Within r²SCAN+D3(BJ), ordered Mg<sub>0.5</sub>Zn<sub>0.5</sub>Te [P-4m2, no. 115] (remark: doubtful: it includes the strain energy of another functional's geometry) is found to have a ΔE<sub>mix</sub> vs. F-43m ZnTe and F-43m MgTe of 19.70 meV/atom.